DFT results

Sr<sub>2</sub>AuO<sub>3</sub> (space group No. 12) | an independent-particle absorption spectrum (r2SCAN, shifted to HSE06's gap) | calculated optical absorption edge minus bandgap 0.05 eV | birefringence at a wavelength of 589 nm 4.028 | index of refraction at 589 nm 3.99
Al<sub>5</sub>Nb<sub>3</sub>O<sub>12</sub> (space group No. 194) | an independent-particle absorption spectrum (r2SCAN+rVV10, shifted to HSE06's gap) | calculated optical absorption edge minus bandgap 0.56 eV | birefringence at a wavelength of 589 nm 1.095 | index of refraction at 589 nm 2.79